[HSE06] cubic ordered Mg₀.₂₅Zn₀.₇₅Se (P-43m), Ba-for-Mg substitution (BaMg), chemically ordered alloy (remark: this charge state isn't settled): r_min(Ba–Se), charge state q = +1 = 2.94 Å, displacement of Ba from the lattice site in charge state +1 = 0.66 Å, r_min(Ba–Se), charge state q = 0 = 2.97 Å, displacement of Ba from the lattice site in charge state 0 = 0.10 Å